First-principles data

1. Sn3CaO4 (P-62c, no. 190): r2SCAN magnetic moment per atom 0.00 μB per atom
2. MgGeTeO6 (P-31c): r2SCAN magnetic moment per atom 0.00 μB per atom
3. V4BaO8 (C2/m, no. 12): HSE06 (remark: the magnetic order is undecided) magnetic moment per atom 0.46 μB per atom
4. Hf2Se (dihafnium selenide) (P4/nmm, no. 129): r2SCAN+rVV10 magnetic moment per atom 0.00 μB per atom
5. Lu2GeTe (I41/amd, no. 141): r2SCAN+rVV10 magnetic moment per atom 0.00 μB per atom
6. Ba2Au3Sn (Pmm2): r2SCAN+rVV10 magnetic moment per atom 0.00 μB per atom
7. ThMn4Cu3O12 (Im-3, no. 204): r2SCAN magnetic moment per atom 0.55 μB per atom; vs experimental value: saturation moment per atom = 0.45 μB
8. Zn2LaPN4 (P3121, no. 152): HSE06 magnetic moment per atom 0.00 μB per atom
9. Bi2MgS4 (Fd-3m): r2SCAN+rVV10 magnetic moment per atom 0.00 μB per atom
10. ThPSe (P4/nmm, no. 129): r2SCAN magnetic moment per atom 0.00 μB per atom
11. In16CAs15 (I-43m): r2SCAN+rVV10 magnetic moment per atom 0.00 μB per atom
12. FeSi2 (iron disilicide) (P4/mmm, no. 123): r2SCAN (remark: the magnetic order is undecided) magnetic moment per atom 0.05 μB per atom
13. CrBi11F36 (C2, no. 5): r2SCAN0 (remark: the magnetic order is undecided) magnetic moment per atom 0.06 μB per atom
14. olivine lithium cobalt arsenate: r2SCAN+U magnetic moment per atom 0.00 μB per atom
15. GaZn2PN4 (I-4, no. 82): HSEsol magnetic moment per atom 0.00 μB per atom
16. Ta5Si3F (P63/mcm): r2SCAN magnetic moment per atom 0.00 μB per atom